Simulation summary

Task: estimate the PBEsol on HSE06 geometries result for a pair made of In-site Ga and O-site N in bixbyite In₂O₃ in Ia3̄, no. 206 (charge 0, spin 1/2, on the In site with 6 O at a mean 2.19 Å, about C1 symmetry, nucleus: In with 5 O at 2.15 to 2.23 Å and 1 N at 2.18 Å, 2.18 Å from the atom with the most spin) (remark: the sign means little, as η is near 1).
Answer: ¹¹⁵In nuclear quadrupole coupling constant 134 MHz